## α-cristobalite SiO2(101) with 4.9 NH2 per nm², etch step (*O)SiF3 + HF(g) + HF(g) → *OH + HF(g) + SiF4(g) (HF breaking the last Si-O back bond, with a second HF as the proton's relay; once the site has reacted with 2 HF), 1.63 nm² cell
RPBE//r²SCAN+rVV10 results
remark: r2SCAN+rVV10 missed its lab check on barriers; a higher saddle may lie on the way; a lower path may exist; a proton is already shared or passed in the adsorbed state; other bonds change too; the surface is metastable, as it has a lower form
activation barrier (from the adsorbed state): 1.97 eV